Computed values

| Compound | Space group | System | Theory | Remark | Result |
|---|---|---|---|---|---|
| MoSi₂ | I4/mmm | C11b structure, [100] tension at a constant hydrostatic pressure of 8 GPa, other stress components relaxed, stress and strain relative to the hydrostatic state | DFT-r2SCAN | not checked against measurements; in r2SCAN an instability sets in before the peak | ideal tensile strength (first maximum of the true stress) 44.2 GPa; engineering tensile strain at peak stress 16 % |
| Ga₂O₃ | C2/m | isostructural with β-Ga2O3, a > c > b, 104° between a and c, [101̄] tensile strain under uniaxial stress conditions | DFT-r2SCAN | this method missed its lab check; in r2SCAN an instability sets in before the peak | ideal tensile strength (first maximum of the true stress) 15.5 GPa; σ_ideal/E 0.074 |
| Ti | P63/mmc | in tension along [0001], other stresses relaxed | DFT-r2SCAN | this method missed its lab check; in r2SCAN the structure is unstable, or nearly so, even before it's strained; another distortion may set in much earlier; sensitive to the electronic smearing; earlier instabilities weren't tested | ideal tensile strength (first maximum of the true stress) 25.5 GPa; σ_ideal/E 0.163 |
| GaN | P6₃mc | wurtzite-type, uniaxial tensile stress ∥ [21̄1̄0] added to a fixed isotropic tension of 2 GPa, cell otherwise relaxed, stress and strain taken from the prestressed state | DFT-PBEsol | not checked against measurements | ideal tensile strength (first maximum of the true stress) 36.1 GPa; engineering tensile strain at peak stress 25 % |
| O interstitial at the Σ9 [11̄0](114) symmetrical tilt boundary in bcc W | - | O boundary coverage Γ = 1/(0.21 nm²), extension normal to the boundary at 0 K with the in-plane lattice clamped, bicrystal with 34 sites, least width 4.5 Å and 13 Å between adjacent boundaries | DFT-PBEsol | not checked against measurements; a rearranged structure's, as its atoms slid first; usually a few % past an instability | theoretical tensile strength from the maximum of the normal stress–strain curve 29.5 GPa |
| NiAl | Pm3̄m | pulled along [100] under a steady isostatic pressure of 8 GPa, otherwise free to deform, stress and strain zeroed after pressurization | DFT-PBEsol | not checked against measurements; in r2SCAN an instability sets in before the peak | ideal tensile strength (first maximum of the true stress) 51.2 GPa; engineering tensile strain at peak stress 62.5 % |
| interstitial H at the Σ9 (114)[1-10] symmetric tilt grain boundary in bcc Mo | - | one H atom per 0.21 nm² of boundary, pulled along its normal at 0 K with the lateral lattice held, 36-site bicrystal 4.5 Å across at its narrowest with boundaries 14 Å apart | RPBE | not checked against measurements; usually a few % past an instability | theoretical tensile strength from the maximum of the normal stress–strain curve 25.4 GPa |
| the Σ3 (111)[1-10] symmetric tilt grain boundary in fcc Rh | - | pulled along its normal at 0 K with the lateral lattice held, 12-site bicrystal 2.7 Å across at its narrowest with boundaries 13 Å apart, 450 eV cutoff | DFT-r2SCAN | not checked against measurements; usually a few % past an instability | theoretical tensile strength from the maximum of the normal stress–strain curve 38.5 GPa |
| Pd | Fm-3m | in tension along [110], other stresses relaxed | DFT-PBEsol | the same calculation in r2SCAN missed its lab check | ideal tensile strength (first maximum of the true stress) 4.77 GPa |
| Pt | Fm3̄m | under [110] uniaxial tensile stress | DFT-PBEsol | the same calculation in r2SCAN missed its lab check; sensitive to the electronic smearing | ideal tensile strength (first maximum of the true stress) 2.89 GPa |
| AlN | P6₃mc | ordered Sc-for-Al substitution (1 per 2 Al sites), wurtzite phase, neutral AlScN₂ cell with P3m1 symmetry, Sc ordered in complete (0001) layers, under uniaxial tensile stress along [0001] | RPBE | not checked against measurements; earlier instabilities weren't tested | ideal tensile strength (first maximum of the true stress) 25.1 GPa; engineering tensile strain at peak stress 17.5 %; ideal tensile strength change (σ_alloy − σ_host)/σ_host -29.3 % |
| Al | Fm-3m | in tension along [221], other stresses relaxed | DFT-r2SCAN | this method missed its lab check | ideal tensile strength (first maximum of the true stress) 7.34 GPa; σ_ideal/E 0.061 |